Crystal; Space group; Case; Theory; Remark; Result
Fe₂Co₂Pd₄As₃P; Fmm2; applied [010]–[001] shear of +2.4%; BEEF-vdW; -; density of states within about 0.4 eV of the Fermi energy 0.823 states/eV per atom
Mg₂CoCu₃O₆; Pm; FM configuration; LDA; -; "density of states within about 0.4 eV of the Fermi energy 0.505 states/eV per atom; near-E_F spin polarization -3.98 %; largest local magnetic moment (spin contribution) 0.171 Bohr magnetons"
RuPt; Pmma; -; PBEsol; -; density of states within about 0.4 eV of the Fermi energy 1.463 states/eV per atom
AgNiF4; P21/c; spins up-up-down-down; r²SCAN; -; "density of states within about 0.4 eV of the Fermi energy 0.562 states/eV per atom; largest local magnetic moment (spin contribution) 1.501 Bohr magnetons; energy relative to the FM-initialized state 122.9 meV per Ni atom"
Y₆As₂SbBi₃; C2/m; -; r²SCAN; -; density of states within about 0.4 eV of the Fermi energy 0.126 states/eV per atom
Zr₂Pt₂Te₃Se₅; Pm; +1.6% strain along the [010] axis, no transverse cell relaxation; LDA; -; density of states within about 0.4 eV of the Fermi energy 0.228 states/eV per atom
Hf4FeZn3; P4/mmm; spins ferromagnetic; r²SCAN; -; "density of states within about 0.4 eV of the Fermi energy 0.475 states/eV per atom; near-E_F spin polarization 11.50 %; largest local magnetic moment (spin contribution) 1.596 Bohr magnetons"
La₄In₅Se₁₃; Pbam; -; r²SCAN+D4; -; density of states within about 0.4 eV of the Fermi energy 0.143 states/eV per atom
V₄Pd₅Pt₃; C2; -; LAK; -; density of states within about 0.4 eV of the Fermi energy 0.740 states/eV per atom
Ta4MoSSe9; R3m; +2.4% biaxial strain in the (0001) plane; BEEF-vdW; -; density of states within about 0.4 eV of the Fermi energy 0.562 states/eV per atom
C₈H₂₄Cl₂AuN₄O₈; P-1; -; HSE06+D3(BJ); -; density of states within about 0.4 eV of the Fermi energy 0.060 states/eV per atom
Mn₂Rh₃Ge; P6₃/mmc; -; r²SCAN; not the ground state; "density of states within about 0.4 eV of the Fermi energy 0.598 states/eV per atom; near-E_F spin polarization 5.90 %; G_VRH 61.34 GPa; VRH-averaged elastic modulus E 164.2 GPa; C11 263.7 GPa; C12 114.2 GPa"
Fe₃Co₂Ni₇; C2; (001) in-plane biaxial strain of -1%; HSE06; -; "density of states within about 0.4 eV of the Fermi energy 0.198 states/eV per atom; near-E_F spin polarization 7.71 %; largest local magnetic moment (spin contribution) 3.357 Bohr magnetons"
MnFe₈Ni₃; Pmmm; -; HSE06; -; "density of states within about 0.4 eV of the Fermi energy 0.243 states/eV per atom; near-E_F spin polarization -1.72 %; largest local magnetic moment (spin contribution) 4.022 Bohr magnetons"
Nb₅Ge₃; I4/mcm; (100) in-plane biaxial strain of +1%; optB86b-vdW; -; density of states within about 0.4 eV of the Fermi energy 0.467 states/eV per atom
Sc₆CuTeSe; P-62m; -; PBEsol; -; "density of states within about 0.4 eV of the Fermi energy 1.122 states/eV per atom; highest Γ-point phonon frequency of the simulation cell 271.6 cm-1; configurational energy (P-6 ordering taken as zero) 2.042 meV atom⁻¹"
Nb3GeO6; P6322; -; PBEsol; -; density of states within about 0.4 eV of the Fermi energy 0.431 states/eV per atom
Co₅Al₆; Immm; +1.6% uniaxial strain parallel to [100]; LDA; -; density of states within about 0.4 eV of the Fermi energy 0.467 states/eV per atom
CrGa; I-4m2; -; r²SCAN; -; "density of states within about 0.4 eV of the Fermi energy 0.511 states/eV per atom; largest local magnetic moment (spin contribution) 3.291 Bohr magnetons"
Nb₃PtS₆Se₂; P3m1; -; HSE06; -; density of states within about 0.4 eV of the Fermi energy 0.347 states/eV per atom
Mg₁₂Zn₂In₃Ga; P-6; (10-10) in-plane biaxial strain of +2%; PBEsol; -; "density of states within about 0.4 eV of the Fermi energy 0.397 states/eV per atom; energy relative to the unstrained structure 4.387 meV atom⁻¹; mean in-plane stress σ_∥ (positive = tensile) 1.382 GPa"
MnAu₈Cu₂; C2/m; (100) in-plane biaxial strain of -1.5%; HSE06; -; "density of states within about 0.4 eV of the Fermi energy 0.232 states/eV per atom; near-E_F spin polarization -3.50 %; largest local magnetic moment (spin contribution) 4.499 Bohr magnetons"
Nb₂CN; P-3m1; -; r²SCAN; -; density of states within about 0.4 eV of the Fermi energy 0.376 states/eV per atom
Zr2Si; Pnma; +1.2% biaxial strain in the (001) plane; LDA; -; density of states within about 0.4 eV of the Fermi energy 0.987 states/eV per atom
TaSe₅; Cmcm; P = 1.5 GPa; vdW-DF-cx; -; density of states within about 0.4 eV of the Fermi energy 0.350 states/eV per atom
Nb2RuCu3; P63/mmc; -; r²SCAN; -; "density of states within about 0.4 eV of the Fermi energy 0.892 states/eV per atom; G_VRH 61.16 GPa; VRH-averaged elastic modulus E 166.7 GPa; C11 288.6 GPa; C12 208.7 GPa; C13 128.3 GPa"
MgNi2O4; I41/a; spins alternating (001) planes; LDA; -; "density of states within about 0.4 eV of the Fermi energy 0.440 states/eV per atom; largest local magnetic moment (spin contribution) 0.708 Bohr magnetons"
Ni₇GeSi₆; P4/mmm; -; r²SCAN; -; density of states within about 0.4 eV of the Fermi energy 0.306 states/eV per atom
ε1-Cu₃Ge; -; -; mBEEF; -; density of states within about 0.4 eV of the Fermi energy 0.256 states/eV per atom
Pt3Ni5Ge3Si5; Cm; at 6 GPa; HISS; -; density of states within about 0.4 eV of the Fermi energy 0.215 states/eV per atom
SrY₂S₃; P-3m1; initialized in form 1 of P-3m1; r²SCAN; -; density of states within about 0.4 eV of the Fermi energy 0.345 states/eV per atom
Y4Co2Sn5; C2/m; -; PBEsol; -; density of states within about 0.4 eV of the Fermi energy 0.662 states/eV per atom